Simulation summary

1. wurtzite Si0.5Ge0.5: DFT-PBE (remark: doubtful: it includes the strain energy of another functional's geometry) energy relative to the P3m1 structure 12.27 meV/atom
2. Si2 Sn1 [I4/mmm]: PET-MAD-S 1.6 (machine-learned potential) energy relative to the P3m1 structure 435.2 meV/atom
3. wurtzite-derived beta-CuGaO2: r2SCAN+D3(BJ) (remark: doubtful: it includes the strain energy of another functional's geometry) energy relative to the P3m1 structure -164.4 meV/atom
4. 3C-SiC: DFT (LDA) energy relative to the P3m1 structure -0.21 meV/atom